{"compound": "amorphous Ga-Zn mixed oxide with a molar Ga-to-Zn ratio of 1:1", "system": "Zn atom (neighbours O at 1.91, 1.92, 1.99 and 2.13 Å; nearest metal Zn at 2.77 Å; 3.87 Å from the defect) at an O vacancy (charge +2; the missing O was bonded to 3 Ga; nearest metals Ga at 1.8 Å, Ga at 2.2 Å, Ga at 2.5 Å, Zn at 2.9 Å and Zn at 3.8 Å)", "method": "DFT-r2SCAN", "remark": "such values missed their lab check; a learned potential made the glass; includes a lasting rearrangement of the glass", "⁶⁷Zn NQCC (C_Q) [MHz]": 22.4, "electric-field-gradient (EFG) asymmetry η": 0.56}
{"compound": "α-Al2O3(0001) with mixed termination after chlorination, 5.1 terminal Cl and 5.1 bridging OH per square nanometre", "system": "surface Al atom (bonded to 3 O, and to N of the adsorbate; 2.1 Å below the adsorbate-free surface's top heavy atom; one of 2 alike) beside the adsorbed product of the step O-H* + Hf(NEtMe)4 → O-Hf(NEtMe)3* + HNEtMe, adsorbate coverage of 0.73 per nm²", "method": "PBEsol ΔSCF on r2SCAN+rVV10 geometries", "remark": "its lab check passed, but had no case like this; its calibration, in a metal, may not carry over; the product may have lower forms", "E_B(Al 2p3/2) (adsorbate-free surface E_vac = 0, calibrated to one experimental line) [eV]": 80.30}